According to GGA-PBEsol, ZrRuN2 (P4/mmm) has a magnetic moment of 0.1 μ_B/atom.
At the PBE+rVV10L+U level, AgCuCr2O4 (#12) (sheared by +2.25% between the [100] and [010] axes) shows a magnetic moment of 0.8 μ_B/atom.
According to GGA-PBEsol, Fe5Si3 (#193) ((0001) biaxial strain, ε∥ = -3.6%, ε⊥ = 0) has a magnetic moment of 0.8 μ_B/atom. When unstrained Fe5Si3 (D8_8 (Mn5Si3 type), P63/mcm) is measured, the saturation moment per atom is 0.606 μB (0 K).
At the r²SCAN level, FeIr3Ni2Si3 (#156) shows a magnetic moment of 0.4 μ_B/atom.
At the GGA-PBE level, L10 NiPt (#123) shows a magnetic moment of 0.6 μ_B/atom. In the lab, NiPt (disordered, Fm-3m) shows a saturation moment per atom of 0.25 μB (disordered, vibrating sample magnetometer).
At the GGA-PBEsol level, NaFeSn2O6 (#15) (AFM, alternating (001) planes) shows a magnetic moment of 0.0 μ_B/atom.
At the PW91 level, CoAg (P-6m2) (-3% uniaxial strain along [11-20], other dimensions held) shows a magnetic moment of 0.9 μ_B/atom.
According to AM05, FePdAgIn (#216) (under 8 GPa) has a magnetic moment of 0.8 μ_B/atom.
At the GGA-PBEsol level, Fe3Co2Ni (#65) (keeping the Fe3Co2Pd lattice) shows a magnetic moment of 2.1 μ_B/atom.
According to GGA-PBE, rock salt FeO (+3% uniaxial strain parallel to [111]) has a magnetic moment of 2.0 μ_B/atom.
At the PBE+U level, Ba4CoFe8O17 (C2) shows a magnetic moment of 0.2 μ_B/atom.
At the GGA-PBE level, Li10Ca3Fe2 (#194) shows a magnetic moment of 0.3 μ_B/atom.
According to LDA, FeNiZnPb (#99) (keeping the FeNiHgPb lattice) has a magnetic moment of 0.7 μ_B/atom.
According to HSE, NaGdTi2O6 (#121) has a magnetic moment of 0.7 μ_B/atom.
According to GGA-PBE, L12 FeCu3 (remark: not the ground state) has a magnetic moment of 0.7 μ_B/atom.
At the GGA-PBEsol level, H4NiO2Cl2 (C2/m) shows a magnetic moment of 0.2 μ_B/atom.
According to r2SCAN+rVV10, In2MnF4 (I4/mmm) has a magnetic moment of 0.7 μ_B/atom.
According to GGA-PBEsol, Mo3CrN4 (C2/m) (at 5 GPa) has a magnetic moment of 0.0 μ_B/atom.
At the LDA level, HfZrCrN3 (#156) shows a magnetic moment of 0.3 μ_B/atom.
At the PBE+U level, BaLu2Ni2O7 (#12) shows a magnetic moment of 0.2 μ_B/atom.
According to AM05, LiPbTiH6 (#216) ((001) in-plane biaxial strain of +2%) has a magnetic moment of 0.0 μ_B/atom.
At the AM05 level, VHfZrNbO8 (I-4) shows a magnetic moment of 0.2 μ_B/atom.
At the GGA-PBE level, CsTiBr3 (#194) shows a magnetic moment of 0.3 μ_B/atom.
According to r²SCAN, K4Na2Ni2O5 (#136) has a magnetic moment of 0.0 μ_B/atom.